We ran r²SCAN on an O atom (bonded to 2 In and 2 Zn; 2.95 Å from the defect) at interstitial H (charge +1; as a hydroxyl; nearest metals Zn at 2.4 Å, Zn at 2.4 Å, In at 2.6 Å, Zn at 2.7 Å and In at 2.9 Å) in non-crystalline InGaZnO₄ formed by cooling at 3 kelvin per picosecond (remark: not checked against measurements; a learned potential made the glass; without the cell's charged background, about 0.2 eV higher per unit of positive charge; with the core hole its sign may differ) and found that its O 1s binding energy shift without final-state effects, relative to the O average in the defect-free film is -0.09 eV and its initial-state O 1s core-level binding energy shift relative to the same atom in the defect-free structure is -0.01 eV.

We ran r2SCAN ΔSCF on r2SCAN+rVV10 geometries on an Al atom (in C4H9AlO; bonded to O and C, and to 2 O of the surface) of the adsorbed product of the step O-AlMe(OiPr)* + H → O-Al(OiPr)(CH2)* + H2 (earlier: AlMe2(OiPr) monomer binds at O-H and loses Me as CH4) on α-cristobalite SiO₂(101) with 4.9 Q³ silanols/nm² (θ = 0.61 nm⁻²) (remark: not checked against measurements; the product may have lower forms) and found that its ΔBE(Al 2p3/2) vs. Al bonded to O and 2 C in AlMe2(OiPr) gas is 0.15 eV, its initial-state part of the Al 2p3/2 shift (relative to Al bonded to O and 2 C in gaseous AlMe2(OiPr)) is 0.70 eV and its final-state (screening) part of the Al 2p3/2 shift (relative to Al bonded to O and 2 C in gaseous AlMe2(OiPr)) is -0.55 eV.